At the r2SCAN level, Ca₂Pd₃Sb (R3̄m, rhombohedral) shows a heat of formation of -0.8 eV/atom.